Calculated properties

formula & symmetry & case & measured & theory & remark & result \\
\hline
LaPtGaN & P4/nmm & - & - & r2SCAN+SOC & - & near-Fermi-level density of states (DOS, window half-width ≈ 0.2 eV) 0.306 states/eV per atom \\
La2PtPd & Fm-3m & - & - & DFT-PBEsol & - & ΔEf -0.86 eV/atom \\
InSb & Cmcm & +3.6% biaxial strain in the (010) plane & unstrained InSb (sphalerite, F-43m): band gap = 0.17 eV (300 K, direct) & HSE12s & - & calculated energy band gap 0.00 eV \\
Zr2Pd2LiAg & Amm2 & - & - & MACE-MPA-0 (machine-learned potential) & - & lowest optical phonon frequency at Γ (imaginary shown as negative) -29.47 1/cm \\
MgLu2O4 & Imma & - & - & DFT-PBEsol & - & atomic volume 13.1 Å3/atom \\
AlInWO6 & P312 & -2% equibiaxial strain in (10-10) & - & DFT-HSE06 & - & calculated energy band gap 3.71 eV \\
In4GaAs2Bi3 & R3m & - & - & optB88-vdW & doubtful: it includes the strain energy of another functional's geometry & ΔEf -0.02 eV/atom \\
Au2MgZnAs2 & P-4m2 & - & - & HSE12s & - & calculated energy band gap 0.00 eV \\
Au2HgSiS2Se2 & C2 & with the lattice vectors of Ag2HgSiS2Se2 & - & DFT-PBEsol & - & lowest optical phonon frequency at Γ (imaginary shown as negative) 25.73 1/cm \\
Ag2HgSnS2Te2 & Fmm2 & - & - & r2SCAN+D3(BJ) & - & ΔEf -0.22 eV/atom \\
WAs & P4/nmm & - & - & DFT-PBEsol & - & atomic volume 15.5 Å3/atom \\
MgNiO2 & I4_1/amd & +1% equibiaxial strain in (001) & - & DFT-PBEsol & not the ground state & net magnetization 0.44 μ_B/atom \\